- Ru diffusion along the Rh(111)/Ti-terminated TiN(111) coincidence interface, 16:13 coincidence cell, rotation angle 13.9°, TiN strained by -0.4% and -0.4%: DFT (PBEsol) (remark: the same calculation in r2SCAN missed its lab check; an idealized interface; metastable, as the host can rebuild around the defect) activation energy Q for diffusion parallel to [-101], incl. any defect formation 3.93 eV, activation energy Q for diffusion parallel to [1-21], incl. any defect formation 3.93 eV
- reaction AlH3(N(CH3)3)* → AlH2(N(CH3)3)* + H* on Al-terminated Al3Ta(110) precovered with 7.2 Br per nm², periodic surface cell of 1.4 square nanometres: r2SCAN+rVV10//rev-vdW-DF2 (remark: the same calculation in rev-vdW-DF2 missed its lab check on clean surfaces' barriers; the layer has a lower arrangement that the search missed; the surface itself rearranges; may include a further rebuilding of the surface; it binds differently on the clean surface; the clean surface's value is doubtful) transition-state energy relative to that on the clean surface, both referenced to the gas phase 1.04 eV
- pristine Rh(111), Cl atom (in Cl3Si; bonded to Si) of the adsorbed product of the step SiCl4 → SiCl3* + Cl*, surface concentration Γ = 1.01 nm⁻²: r2SCAN ΔSCF on r2SCAN+rVV10 geometries (remark: its lab check passed, but had no case like this; the product may have lower forms) Cl 2p3/2 BE (vs. EF, one-point calibration to experiment) 199.09 eV
- α-Al2O3 (space group R-3c), Na on Al's site, net spin 2 μB at charge 0 and 1 μB at charge -1: HISS (remark: the carrier changes its orbital on the way; from an extrapolated curve; such barriers missed their lab check, and real ones can be far lower) hole capture barrier Eb (classical, CCD, initial charge state q = -1) 0.00 eV
- m-hafnium dioxide, tantalum atom occupying a hafnium lattice site paired with an indium atom occupying a hafnium lattice site, charge -1, spin 1/2, about C1 symmetry, nucleus: O with 3 Hf at 2.16 to 2.25 Å and 1 Ta at 2.17 Å, 2.17 Å from the atom with the most spin: r2SCAN on HSE06 geometries ¹⁷O quadrupole coupling constant -0.95 MHz, Voronoi spin population of the atom 0.041 electrons
- a-InGaO (In:Ga = 1:5), O atom (bonded to 3 Ga; 2.80 Å from the defect) at an O vacancy holding one H (charge -1; as H on metal; the missing O was bonded to 1 In and 2 Ga; nearest metals Ga at 1.4 Å, Ga at 1.6 Å, In at 2.4 Å, Ga at 2.9 Å and Ga at 3.4 Å): HSE06 on r2SCAN geometries (remark: such values missed their lab check; a learned potential made the glass; metals trap two of the electrons, and in HSE06 such forms are almost never as stable as charge +1) ¹⁷O NMR quadrupolar coupling parameter C_Q 5.75 MHz
- gaseous PBr3, name: phosphorus tribromide: G0W0@ωB97X-D3(BJ)//ωB97X-D3(BJ) binding energy of occupied level 1, counted from the highest, with levels of like energy grouped 9.9 eV, binding energy of occupied level 2, counted from the highest, with levels of like energy grouped 10.6 eV, binding energy of occupied level 3, counted from the highest, with levels of like energy grouped 10.9 eV, binding energy of occupied level 4, counted from the highest, with levels of like energy grouped 11.8 eV, binding energy of occupied level 5, counted from the highest, with levels of like energy grouped 13.3 eV, binding energy of occupied level 6, counted from the highest, with levels of like energy grouped 14.2 eV
- near-interface V_O, amorphous HfO2 on 1L WSe2, layer: amorphous HfO2, distance from interface 1: 3.2 Å, bonded atoms: 3 Hf: TASK (remark: one site in one model; one charge is only metastable; the defect moves or rebonds away from this site; the same calculation in HSE06 missed its lab check) energy separation from the monolayer WSe2 VBM up to the (+1/0) transition level 1.97 eV
- a shorted capacitor of wurtzite Al0.75Y0.25N (0001) between Hf(0001) electrodes, 8 cation planes thick, ordered alloy with zigzag chains of the rarer cation, hcp Hf strained to fit the film, single domain, at the interface that the polarization points away from: r2SCAN+rVV10 (remark: not checked against measurements; the electrode is strained by up to 5.0%; an interface reacted) surface density of contacts between the film's N and the electrode's Hf 48.3 per nm², smallest interatomic separation between film-side N and electrode-side Hf 2.20 Å, average contact length d_avg from nitrogen in the film to hafnium in the electrode 2.29 Å, surface density of contacts between the film's Al and the electrode's Hf 24.2 per nm², smallest interatomic separation between film-side Al and electrode-side Hf 2.85 Å, average contact length d_avg from aluminum in the film to hafnium in the electrode 2.94 Å
- hexagonal palladium silicide (space group P-62m), potassium diffusion by exchange with a vacancy, replacing palladium, with a palladium-site vacancy as its partner: optB86b-vdW on r2SCAN geometries (remark: not checked against measurements; the host rearranges differently round the pair and the lone vacancy) Eb(solute–vacancy), with Eb > 0 for attraction 0.56 eV
- bixbyite indium sesquioxide, calcium atom occupying an indium lattice site, indium site of C2 point symmetry, charge q = +1, scattering from mobile carriers omitted, [defect] = 1 × 10²⁶ m⁻³: r2SCAN + T-matrix and Boltzmann transport (remark: this method missed its lab check on dopants that give free carriers; the defect's scattering is probably a little low) kL (T = 300 K, boundary scattering length 20 nm) 3.34 W m⁻¹ K⁻¹, kL (T = 300 K, boundary scattering length 100 nm) 5.29 W m⁻¹ K⁻¹, kL (T = 300 K, boundary scattering length 1000 nm) 8.68 W m⁻¹ K⁻¹
- a-InZnO (In:Zn = 5:1), In atom (neighbours O at 2.07, 2.11, 2.11, 2.21 and 2.47 Å; nearest metal In at 3.05 Å; 2.14 Å from the defect) at an O vacancy (charge +2; the missing O was bonded to 3 In; nearest metals In at 2.1 Å, In at 2.1 Å, In at 2.7 Å, Zn at 3.0 Å and In at 3.8 Å): HSE06 ΔSCF on r2SCAN geometries (remark: not checked against measurements; a learned potential made the glass; without the cell's charged background, about 0.2 eV higher per unit of positive charge) In 3d XPS binding energy shift vs. the mean over In atoms in the defect-free film 0.65 eV
- rutile titania (space group P42/mnm), oxygen monovacancy, charge 0, spin 1, about C1 symmetry, nucleus: O with 3 Ti at 1.87 to 2.00 Å, 9.32 Å from the atom with the most spin: HSE06 hybrid DFT principal component of A(¹⁷O) with the smallest absolute value 0.23 MHz, oxygen-17 hyperfine interaction tensor eigenvalue with the middle absolute value 4.42 MHz, ¹⁷O A-tensor eigenvalue of largest magnitude 6.01 MHz, A_iso^core(¹⁷O) -0.79 MHz
- a-GaZnO (Ga:Zn = 1:5), O atom (of a hydroxyl; neighbours Zn at 1.97 Å (which has 4 O), Zn at 2.04 Å (4 O), Zn at 2.12 Å (5 O); H at 0.987 Å; 0.99 Å from the defect) at interstitial H (charge +1; as a hydroxyl; nearest metals Zn at 2.4 Å, Zn at 2.4 Å, Zn at 2.5 Å, Zn at 2.5 Å and Zn at 2.7 Å), 1 eV broadening, energies calibrated against the measured ZnO peak: LAK with a full core hole on r2SCAN geometries (remark: not checked against measurements; a learned potential made the glass) cross section at the 1st of 2 maxima in the O K-edge NEXAFS spectrum 1.39 Mb, O K-edge absorption cross section at the 2nd of 2 peaks 0.43 Mb
- wurtzite AlN (space group P63mc), Se on N's site, charge 0, spin 1/2, about Cs symmetry, nucleus: Al with 3 N at 1.88 to 1.89 Å, 1 Se at 2.36 Å and 2 Al at 2.62 to 2.64 Å, with the most spin: DD-PBE0 on HSE06 geometries Voronoi spin population of the atom 0.290 electrons
- gaseous BCpMe2, name: (cyclopentadienyl)dimethylborane: ωB97M-V without VV10//ωB97X-D3(BJ) permanent dipole moment (PDM) 0.45 D
- anatase TiO2 with 1 Sc for Ti and 1 Sb for Ti in 16 formula units, lowest arrangement found, stress-free, space group Pm, the ideal anatase cell's axes a ≤ b: PBEsol on r2SCAN+rVV10 geometries (remark: not checked against measurements) average Born effective charge of Ti along the a axis 6.35 e, mean titanium dynamical effective charge along the b axis 6.30 e, mean Born effective charge Z*cc of Ti 5.58 e, average Born effective charge of Sb along the a axis 5.80 e, mean antimony dynamical effective charge along the b axis 5.94 e, mean Born effective charge Z*cc of Sb 5.08 e
- Ir(MeCp)(cod) adsorbed on Ir(111) precovered with 3.7 NH per nm², 1.61 nm² cell, cod: 1,5-cyclooctadiene: rev-vdW-DF2 (remark: this method missed its lab check on clean surfaces; the layer has a lower arrangement that the search missed; the search may have missed a lower arrangement of the layer) surface binding energy of the adsorbate, Eb (negative if bound) -1.07 eV
- solid CuCl (space group F-43m), etch reaction CuCl(s) + Hacnac(g) → Cu(acnac)(g) + HCl(g) (acnac = 4-iminopent-2-en-2-olate): rev-vdW-DF2//r2SCAN+rVV10 (remark: only r2SCAN+rVV10 has a lab check's verdict) total reaction energy per atom removed 2.23 eV
- a-InZnO (In:Zn = 1:5), O atom (bonded to 1 In and 3 Zn; 3.27 Å from the defect) at an O vacancy holding one H (charge -1; as H on metal; the missing O was bonded to 2 In and 1 Zn; nearest metals In at 1.7 Å, Zn at 1.8 Å, In at 2.6 Å, Zn at 2.8 Å and In at 3.0 Å): r2SCAN meta-GGA (remark: not checked against measurements; a learned potential made the glass; it may ionize in a larger cell; metals trap two of the electrons, and in HSE06 such forms are almost never as stable as charge +1; without the cell's charged background, about 0.2 eV higher per unit of positive charge; with the core hole its sign may differ) O 1s binding energy shift in the initial-state approximation, relative to the O mean in the pristine film -0.22 eV, initial-state chemical shift of the O 1s XPS binding energy from the same atom's defect-free value -0.10 eV
- a-GaZnO (Ga:Zn = 1:1), O atom (bonded to 1 Ga and 2 Zn at 1.79 to 1.92 Å), sample 6, generated by quenching, no defect introduced: r2SCAN with semicore states (remark: such values missed their lab check; a learned potential made the glass) ¹⁷O NMR quadrupolar coupling parameter C_Q 5.25 MHz
- ligand swap between SiH2I2 and Si(CH3)3(N(CH3)2) in the gas phase, forming SiHI2N(CH3)2 + SiH(CH3)3: ωB97M-V//ωB97X-D3(BJ) (remark: not checked against measurements) 298 K reaction enthalpy -15.6 kJ mol⁻¹, ΔG of reaction at 100 °C and 1 bar -15.1 kJ mol⁻¹, ΔG of reaction at 200 °C and 1 bar -14.7 kJ mol⁻¹, ΔG of reaction at 300 °C and 1 bar -14.3 kJ mol⁻¹, ΔG of reaction at 400 °C and 1 bar -13.8 kJ mol⁻¹
- a-InGaO (In:Ga = 2:1), O atom (bonded to 3 In and 1 Ga; 3.20 Å from the defect) at interstitial H (charge -1; as H on metal; nearest metals In at 2.0 Å, In at 2.0 Å, Ga at 3.0 Å, Ga at 3.2 Å and In at 3.5 Å): r2SCAN meta-GGA (remark: not checked against measurements; a learned potential made the glass; usually not the lowest form at this charge; includes a lasting rearrangement of the glass; without the cell's charged background, about 0.2 eV higher per unit of positive charge; with the core hole its sign may differ) O 1s binding energy shift in the initial-state approximation, relative to the O mean in the pristine film -0.01 eV, initial-state chemical shift of the O 1s XPS binding energy from the same atom's defect-free value 0.00 eV
- amorphous In-Ga-Zn-O (In:Ga:Zn = 1:4:1), Ga atom (bonded to 5 O; to 6 O without the defect; 2.18 Å from the defect) at an O vacancy holding one H (charge -1; as H on metal; the missing O was bonded to 1 In, 1 Ga and 2 Zn; nearest metals Zn at 1.9 Å, Zn at 2.0 Å, Ga at 2.2 Å, In at 2.2 Å and Ga at 3.4 Å): LAK on r2SCAN geometries (remark: such values missed their lab check; a learned potential made the glass; metals trap two of the electrons, and in HSE06 such forms are almost never as stable as charge +1; includes a lasting rearrangement of the glass) ⁷¹Ga quadrupolar coupling constant C_Q 18.8 MHz
- the reaction NH3* → NH2* + H* on Ru/Si-terminated CsCl-type RuSi(110) precovered with 6.2 N per nm², 0.97 nm² cell: harmonic transition-state theory on rev-vdW-DF2 (remark: this method missed its lab check on clean surfaces' barriers; the surface itself rearranges; any barrier to entering the layer is left out) log₁₀ of the reaction probability per gas-surface collision at 300 °C, without blocking by the layer -2.9
- gaseous CoHF2, name: difluorohydridocobalt: binary-encounter-Bethe (BEB) theory on G0W0 levels//ωB97X-D3(BJ) (remark: not checked against measurements) electron-impact ionisation rate coefficient for Maxwellian electrons at kT = 2 eV 3.6e-17 m³/s, electron-impact ionisation rate coefficient for Maxwellian electrons at kT = 3 eV 4.7e-16 m³/s, electron-impact ionisation rate coefficient for Maxwellian electrons at kT = 5 eV 4.4e-15 m³/s, electron-impact ionisation rate coefficient for Maxwellian electrons at kT = 10 eV 3e-14 m³/s
- hexagonal rhenium (space group P63/mmc), N at a vacancy trap site, equilibrated vacancies, P_N2 = 1 bar, provided no compound phase forms: PBEsol on rescaled r2SCAN geometries (remark: not checked against measurements) common logarithm of the equilibrium N-to-host atom ratio in solid solution at 100 °C -37.0, common logarithm of the equilibrium N-to-host atom ratio in solid solution at 400 °C -22.2, common logarithm of the equilibrium N-to-host atom ratio in solid solution at 800 °C -15.3
- gaseous Ta(NtBu)(OH)2, name: (tert-butylimido)dihydroxotantalum: binary-encounter-Bethe (BEB) theory on G0W0 levels//ωB97X-D3(BJ) (remark: not checked against measurements) electron-impact total ionization cross section (TICS) at 8 eV 0.0804 Å², electron-impact total ionization cross section (TICS) at 10 eV 0.643 Å², electron-impact total ionization cross section (TICS) at 12 eV 1.49 Å², electron-impact total ionization cross section (TICS) at 15 eV 4.15 Å², electron-impact total ionization cross section (TICS) at 20 eV 9.38 Å², electron-impact total ionization cross section (TICS) at 30 eV 16.6 Å²
- gaseous SiBr3, name: tribromosilyl radical: G0W0@ωB97X-D3(BJ)//ωB97X-D3(BJ) (remark: not checked against measurements) binding energy of occupied level 1, counted from the highest, with levels of like energy grouped 8.9 eV, binding energy of occupied level 2, counted from the highest, with levels of like energy grouped 10.9 eV, binding energy of occupied level 3, counted from the highest, with levels of like energy grouped 11.2 eV, binding energy of occupied level 4, counted from the highest, with levels of like energy grouped 11.8 eV, binding energy of occupied level 5, counted from the highest, with levels of like energy grouped 12.3 eV, binding energy of occupied level 6, counted from the highest, with levels of like energy grouped 12.8 eV
- solid Fe2(C4H14NSi2)4 (C4H14NSi2 has SMILES C[SiH](C)[N-][SiH](C)C), molecular crystal, space group P-1, Z = 1 in the primitive cell: PBE0-D4//rev-vdW-DF2 (remark: the same calculation in rev-vdW-DF2 missed its lab check on differences between like compounds; melting and decomposition are ignored; this method overstates metal-organics' vapor pressures, on average over tenfold; the crystal's bond lengths may be wrong, to judge by measurements) vapour pressure at 25 °C expressed as log₁₀(p/Pa) -5.7, vapour pressure at 150 °C expressed as log₁₀(p/Pa) 1.9, vapour pressure at 200 °C expressed as log₁₀(p/Pa) 3.8, vapour pressure at 250 °C expressed as log₁₀(p/Pa) 5.3, T_subl at p_sat = 1 Torr 429 K
- tetragonal barium titanium oxide (space group P4mm), tetragonal perovskite phase, stretched along [111] under uniaxial stress: r2SCAN meta-GGA (remark: in r2SCAN the structure is unstable, or nearly so, even before it's strained; the structure may change to another form before the highest stress) ΔV/V0 at 15% tensile strain 15.2 %, ΔV/V0 at 17.5% tensile strain 17.8 %
- amorphous indium silicon zinc oxide (In:Si:Zn = 3:1:2 in atomic ratio) with interstitial hydrogen, N = 145 atoms, sample 2: r2SCAN meta-GGA (remark: a learned potential made the glass; not checked against measurements; the RPA puts such levels lower in energy) (+1/-1) CTL below the CBM (minimum-energy site for each charge, hydridic H only at -1) -0.90 eV, CTL (+1/-1) depth from the CBM, most stable site at each charge -0.79 eV